compound  symmetry  case  method  remark  energy of formation [eV/atom]  measured
cubic CuNiRh4S8  F-43m  -  r2SCAN  doubtful: it includes the strain energy of another functional's geometry  -0.58  -
rhombohedral Hf4CN3  R-3m  -  PBEsol  -  -1.77  -
monoclinic Sn7ZnSe8  Cm  -  r2SCAN  doubtful: it includes the strain energy of another functional's geometry  -0.41  -
Sr2ZrSnO6  I4/m  -  LDA  doubtful: it includes the strain energy of another functional's geometry  -3.20  -
orthorhombic OsFe3B8  Amm2  -  r2SCAN  -  -0.13  -
tetragonal SrPbH4  P4/nmm  -  vdW-DF-C09  -  -0.25  -
hexagonal NiTe  -  -  PBEsol  doubtful  -0.24  formation enthalpy = -8.52 kcal/mol (NiAs type, 298 K)
tetragonal InTaO4  P-4m2  -  PBE  -  -2.22  -
monoclinic ordered CdTe0.75S0.25  Cm  -  PBEsol  -  -0.40  -
tetragonal ordered Zn0.5Cd0.5PbO2  P4mm  -  rev-vdW-DF2  -  -1.13  -
tetragonal Sr2InNbO6  P4/mmm  -  r2SCAN  -  -2.80  -
cubic MoP  Fm-3m  -  PBEsol  -  -0.07  -
trigonal Mg3SiSe  P3m1  -  PBEsol  -  -0.35  -
orthorhombic ordered BaZr0.5Ti0.5O3  Amm2  -  rSCAN  doubtful: it includes the strain energy of another functional's geometry  -3.51  -
orthorhombic WPtSi  Cmcm  -  r2SCAN  -  0.09  -
ScInO3  R-3  -  WC  -  -2.62  -
trigonal ordered AgGa0.5Al0.5O2  P-3m1  -  PBEsol  -  -1.65  -
trigonal ordered PtReS3.5Se0.5  P3m1  -  PBE  doubtful: it includes the strain energy of another functional's geometry  0.02  -
YGa3Al4N8  Pm  -  LDA  doubtful: it includes the strain energy of another functional's geometry  -1.25  -
monoclinic TiMoN  C2  -  r2SCAN  -  -0.92  -
hexagonal Mg2Sc  P63/mmc  -  MACE-MPA-0 (machine-learned potential)  -  0.02  -
trigonal PtBi2  P31m  -  r2SCAN  doubtful: it includes the strain energy of another functional's geometry  -0.21  -
orthorhombic Co3Pt2Cu3Al8  Pmm2  -  PBEsol  -  -0.55  -
B6PSb5  P3m1  -  LDA  -  0.32  -
KBaI3  Pnma  -  PBE  -  -1.80  -
orthorhombic CaAl2HfO6  Pmma  Pmma-ordered, unlike-pair fraction 33%  PBEsol  -  -3.19  -
cubic CoCu  Pm-3m  -  WC  -  0.28  -
Gd2RhCuZn2  Pnma  -  PBE+U  -  -0.48  -
cubic AuInCr4S8  F-43m  -  MACE-MPA-0 (machine-learned potential)  -  -0.62  -
orthorhombic PtNiGeSi  Pmc21  -  r2SCAN  doubtful: it includes the strain energy of another functional's geometry  -0.44  -
NbS2  P-3m1  -  rev-vdW-DF2  doubtful: it includes the strain energy of another functional's geometry  -1.18  NbS2 (phase not stated): formation enthalpy = -356 kJ/mol (298.15 K)
trigonal In2NSb  P3m1  -  LDA  -  0.21  -